(001) BaAg₄As₂ surface [P4₂/mnm], 4.3-Å-thick slab | HISS | computed lowest direct bandgap: 1.760 eV
CaCdI4 [C2/m] | HSEsol | computed lowest direct bandgap: 3.281 eV